We ran r2SCAN+rVV10 on Bi2SbAs (R-3m, #166) and found that its PDOS(EF) of bismuth 6s orbitals per eV per atom of Bi is 0.022, its PDOS(EF) of bismuth 6p orbitals per eV per atom of Bi is 0.047, its PDOS(EF) of antimony 5s orbitals per eV per atom of Sb is 0.004, its PDOS(EF) of antimony 5p orbitals per eV per atom of Sb is 0.18, its PDOS(EF) of arsenic 4s orbitals per eV per atom of As is 0.004 and its PDOS(EF) of arsenic 4p orbitals per eV per atom of As is 0.18.
We ran DFT (r2SCAN) on YRuIn2 (Cmcm, #63) and found that its PDOS(EF) of yttrium 4d orbitals per eV per atom of Y is 0.35, its PDOS(EF) of ruthenium 4d orbitals per eV per atom of Ru is 0.66, its PDOS(EF) of indium 5s orbitals per eV per atom of In is 0.046 and its PDOS(EF) of indium 5p orbitals per eV per atom of In is 0.28.
We ran DFT (r2SCAN) on Mg2MnPd5 (Pbam, #55) and found that its PDOS(EF) of manganese 3d orbitals per eV per atom of Mn is 0.11 and its PDOS(EF) of palladium 4d orbitals per eV per atom of Pd is 0.16.
We ran DFT (r2SCAN) on NiRu4Ir5 (P4/mmm) and found that its PDOS(EF) of nickel 3d orbitals per eV per atom of Ni is 1.43, its PDOS(EF) of ruthenium 4d orbitals per eV per atom of Ru is 1.01 and its PDOS(EF) of iridium 5d orbitals per eV per atom of Ir is 0.72.
We ran DFT (r2SCAN) on LaPdO3 (R-3c, #167) and found that its PDOS(EF) of lanthanum 5d orbitals per eV per atom of La is 0.043, its PDOS(EF) of lanthanum 4f orbitals per eV per atom of La is 0.008, its PDOS(EF) of palladium 4d orbitals per eV per atom of Pd is 0.81 and its PDOS(EF) of oxygen 2p orbitals per eV per atom of O is 0.17.
When Hf2TiFe3 (P4/mmm, #123) is calculated with DFT (r2SCAN), the PDOS(EF) of hafnium 5d orbitals per eV per atom of Hf is 0.14, the PDOS(EF) of titanium 3d orbitals per eV per atom of Ti is 0.25 and the PDOS(EF) of iron 3d orbitals per eV per atom of Fe is 0.33.
When BaMnIrP2 (I-4m2, #119) is calculated with DFT (r2SCAN), the PDOS(EF) of barium 5d orbitals per eV per atom of Ba is 0.12, the PDOS(EF) of manganese 3d orbitals per eV per atom of Mn is 0.57, the PDOS(EF) of iridium 5d orbitals per eV per atom of Ir is 0.42 and the PDOS(EF) of phosphorus 3p orbitals per eV per atom of P is 0.12.
We ran DFT (r2SCAN) on Ra2LuReO6 (Fm-3m) and found that its PDOS(EF) of radium 6d orbitals per eV per atom of Ra is 0.078, its PDOS(EF) of lutetium 5d orbitals per eV per atom of Lu is 0.15, its PDOS(EF) of lutetium 4f orbitals per eV per atom of Lu is 0.015, its PDOS(EF) of rhenium 5d orbitals per eV per atom of Re is 2.41 and its PDOS(EF) of oxygen 2p orbitals per eV per atom of O is 0.25.
When Cu14ZnSi (Amm2) is calculated with DFT (r2SCAN), the PDOS(EF) of copper 3d orbitals per eV per atom of Cu is 0.11, the PDOS(EF) of zinc 3d orbitals per eV per atom of Zn is 0.012 and the PDOS(EF) of silicon 3p orbitals per eV per atom of Si is 0.45.
We ran DFT (r2SCAN) on BaAgInSn2 (I-4m2, #119) and found that its PDOS(EF) of barium 5d orbitals per eV per atom of Ba is 0.15, its PDOS(EF) of silver 4d orbitals per eV per atom of Ag is 0.033, its PDOS(EF) of indium 5s orbitals per eV per atom of In is 0.093, its PDOS(EF) of indium 5p orbitals per eV per atom of In is 0.099, its PDOS(EF) of tin 5s orbitals per eV per atom of Sn is 0.030 and its PDOS(EF) of tin 5p orbitals per eV per atom of Sn is 0.22.
We ran DFT (r2SCAN) on Cs2BaOs3O12 (R-3m, #166) and found that its PDOS(EF) of barium 5d orbitals per eV per atom of Ba is 0.022, its PDOS(EF) of osmium 5d orbitals per eV per atom of Os is 0.39 and its PDOS(EF) of oxygen 2p orbitals per eV per atom of O is 0.083.
We ran DFT (r2SCAN) on Sc5Ni4Ag (P4/mmm, #123) and found that its PDOS(EF) of scandium 3d orbitals per eV per atom of Sc is 0.64, its PDOS(EF) of nickel 3d orbitals per eV per atom of Ni is 0.53 and its PDOS(EF) of silver 4d orbitals per eV per atom of Ag is 0.053.
We ran DFT (r2SCAN) on FeRhS4 (P21/c, #14) and found that its PDOS(EF) of iron 3d orbitals per eV per atom of Fe is 0.82, its PDOS(EF) of rhodium 4d orbitals per eV per atom of Rh is 0.66 and its PDOS(EF) of sulfur 3p orbitals per eV per atom of S is 0.25.
When Zr3NbN (Pm-3m) is calculated with DFT (r2SCAN), the PDOS(EF) of zirconium 4d orbitals per eV per atom of Zr is 0.48, the PDOS(EF) of niobium 4d orbitals per eV per atom of Nb is 0.94 and the PDOS(EF) of nitrogen 2p orbitals per eV per atom of N is 0.031.
When Hf2MnRh (Fm-3m, #225) is calculated with DFT (r2SCAN), the PDOS(EF) of hafnium 5d orbitals per eV per atom of Hf is 0.17, the PDOS(EF) of manganese 3d orbitals per eV per atom of Mn is 0.21 and the PDOS(EF) of rhodium 4d orbitals per eV per atom of Rh is 0.29.
When Co2Rh3Ir3 (Immm, #71) is calculated with DFT (r2SCAN), the PDOS(EF) of cobalt 3d orbitals per eV per atom of Co is 1.02, the PDOS(EF) of rhodium 4d orbitals per eV per atom of Rh is 0.88 and the PDOS(EF) of iridium 5d orbitals per eV per atom of Ir is 0.86.